Computed values

HSEsol gives Fe incorporated on the Si sublattice in alpha-quartz SiO2 (space group P3221) (lowest-energy configuration for each charge state) (remark: the supercell may bias an open shell's anisotropy; not checked against measurements) a slope of the formation energy with tensile biaxial strain in the (001) plane (charge -1, Fermi level at the valence band top) of -61 meV/%, a slope of the formation energy with tensile strain under uniaxial stress along [100] (charge -1, Fermi level at the valence band top, minimum over orientations) of -39 meV/% and a slope of the formation energy with tensile strain under uniaxial stress along [100] (charge -1, Fermi level at the valence band top, maximum over orientations) of -4 meV/%.
DD-r2SCAN gives La incorporated on the Hf sublattice in baddeleyite-type HfO2 (lowest-energy configuration for each charge state) (remark: the supercell may bias an open shell's anisotropy; not checked against measurements) a slope of the formation energy with tensile biaxial strain in the (001) plane (charge 0) of -248 meV/% and a slope of the formation energy with tensile strain under uniaxial stress along [100] (charge 0) of -47 meV/%.